DFT results

Q: What does HSE06 on r2SCAN geometries give for an O atom (bonded to 2 Ga and 1 Zn; 3.77 Å from the defect) at interstitial H (charge -1; as a hydroxyl; nearest metals Zn at 2.4 Å, Ga at 2.6 Å, In at 2.6 Å, In at 2.9 Å and Zn at 3.2 Å) in amorphous InGaZnO4 (remark: such values missed their lab check; a learned potential made the glass; it may ionize in a larger cell; metals trap two of the electrons, and in HSE06 such forms are almost never as stable as charge +1; includes a lasting rearrangement of the glass)?
A: The ¹⁷O quadrupole coupling C_Q (eQV_zz/h) is 3.33 MHz.